Computed values

compound & symmetry & measured & theory & remark & formation energy [eV per atom] \\
\hline
tetragonal CaMoO$_{4}$ (calcium molybdate) & P4/nbm & CaMoO4 (powellite, tetragonal, I41/a): formation enthalpy -1546 kJ/mol, or -2.6705 eV/atom (298 K) & WC & doubtful: it includes the strain energy of another functional's geometry & -2.55 \\